a freestanding (011)-oriented HfO<sub>2</sub> thin film 8 cation layers thick, cut from the ferroelectric orthorhombic Pca2_1 phase (polar axis [001], F-substituted surfaces, 3 O per 37 Å² on each face exchanged for 2 F apiece) was studied in PBEsol on r2SCAN+rVV10 geometries (remark: not checked against measurements), where its energy of the parent bulk crystal relative to the bulk monoclinic (P21/c) phase equals 60.0 meV per cation and its vacuum level offset ΔE<sub>vac</sub> (positive polar face minus negative polar face) equals -1.04 eV.
Within one-shot HSE06 on r2SCAN+rVV10 orbitals and geometries, a freestanding (111)-oriented ZrO<sub>2</sub> thin film 5 cation layers thick, cut from the ferroelectric orthorhombic Pca2_1 phase (polar axis along c, 4 O replaced by NH on each surface per 46 Å² cell) (remark: not checked against measurements) is found to have an energy of the parent bulk crystal relative to the bulk monoclinic (P21/c) phase of 62.4 meV per cation.